First-principles data

| compound | functional | result |
|---|---|---|
| Mo(NH$_{3}$)(CO)$_{3}$(ads) on β-Mo$_{2}$N(001) (Mo/N-term.) | rev-vdW-DF2 | Mo-O bond length of the adsorbed species 2.15 angstrom; Mo-N bond length of the adsorbed species 2.23 angstrom |
| adsorbed MoOCl$_{4}$ on the Mo–Si-terminated t-MoSi$_{2}$(110) surface (t = tetragonal) | rev-vdW-DF2 | Mo-O bond length of the adsorbed species 1.83 angstrom |